Relaxed structures from a DFT study of the aqueous oxidation of the Si-Si bond of SiH2(OH)-SiH3 (a cluster model of silicon) by H2O2 with HCl; 3 further explicit waters, its parts already together, multistep oxidation

They can include metastable forms and fragments. Learned potentials proposed many of the starting structures.

The reactants' complex (1 Cl, 15 H, 6 O and 2 Si atoms, singlet), relaxed in B3LYP-D4 in a continuum of water:
24
pbc="F F F"
O 0.764 0.742 -1.556
Si 1.774 -0.519 -1.998
Si 1.399 -2.406 -0.645
O -1.616 -0.799 1.405
O -2.658 0.009 1.985
Cl -2.08 2.872 0.777
O -1.818 0.322 -1.074
O 0.81 2.067 0.673
O 0.726 0.21 2.364
H -0.214 0.55 -1.503
H 3.152 0.004 -1.839
H 1.551 -0.857 -3.429
H 1.84 -2.149 0.751
H 2.155 -3.573 -1.175
H -0.05 -2.742 -0.63
H -0.098 -0.247 2.053
H -2.414 0.936 1.727
H -1.699 -0.613 0.432
H -2.479 0.114 -1.754
H -2.077 1.193 -0.693
H 0.885 1.592 -0.224
H -0.137 2.423 0.71
H 0.844 1.305 1.397
H 1.442 -0.435 2.248

The products' complex (1 Cl, 15 H, 6 O and 2 Si atoms, singlet), relaxed in B3LYP-D4 in a continuum of water:
24
pbc="F F F"
O -1.426 1.194 0.242
Si -0.452 2.502 -0.032
Si 2.581 1.69 -0.589
O 1.124 2.085 0.063
O -1.053 -0.798 1.911
Cl -2.046 -0.724 -2.024
O 1.247 -1.61 1.259
O -2.534 -2.412 0.576
O 0.895 -1.689 -1.409
H -1.184 0.048 1.377
H -0.735 3.461 1.051
H -0.743 3.043 -1.378
H 3.207 0.655 0.266
H 3.443 2.895 -0.627
H 2.401 1.163 -1.963
H -1.654 0.606 -0.534
H 1.959 -0.995 1.496
H -1.68 -1.479 1.46
H 1.2 -1.604 0.264
H -0.082 -1.116 1.695
H -2.487 -1.962 -0.303
H -3.473 -2.403 0.82
H -0.006 -1.36 -1.639
H 1.498 -1.191 -1.981

An intermediate (1 Cl, 15 H, 6 O and 2 Si atoms, singlet), relaxed in B3LYP-D4 in a continuum of water:
24
pbc="F F F"
O -0.406 -1.335 1.438
Si 0.795 -0.299 0.495
Si -0.336 -0.296 -1.569
O 2.249 1.05 -0.293
O 2.763 0.663 -1.577
Cl -1.817 2.64 0.241
O 1.079 3.29 -0.644
O -0.934 -3.705 0.52
O -2.493 0.102 1.89
H -0.619 -2.264 1.089
H 1.919 -1.243 0.636
H 0.696 0.808 1.462
H -1.785 -0.53 -1.349
H -0.141 0.951 -2.345
H 0.176 -1.433 -2.384
H 1.834 1.985 -0.451
H 3.723 0.645 -1.41
H -2.338 0.929 1.361
H 1.422 3.991 -0.066
H 0.144 3.134 -0.343
H -0.154 -4.283 0.548
H -1.186 -3.672 -0.417
H -1.283 -0.844 1.644
H -3.305 -0.283 1.526

An intermediate (1 Cl, 15 H, 6 O and 2 Si atoms, singlet), relaxed in B3LYP-D4 in a continuum of water:
24
pbc="F F F"
O 1.086 2.372 1.389
Si 1.324 0.102 0.903
Si -0.737 -0.073 2.016
O 2.696 -1.864 -0.197
O 1.455 -1.612 0.524
Cl -1.045 3.728 -0.357
O -0.459 -2.635 -1.09
O -0.871 1.299 -2.211
O -2.064 -0.733 -1.378
H 0.379 2.842 0.869
H 1.392 0.701 -0.444
H 2.534 0.31 1.725
H -1.75 0.815 1.398
H -0.544 0.348 3.43
H -1.257 -1.466 2.014
H 3.198 -2.39 0.453
H -0.93 2.078 -1.59
H 0.274 -2.311 -0.504
H 0.966 2.651 2.311
H -0.038 -2.883 -1.928
H 0.078 1.104 -2.283
H -1.555 0.13 -1.722
H -1.388 -1.539 -1.29
H -2.741 -0.971 -2.035
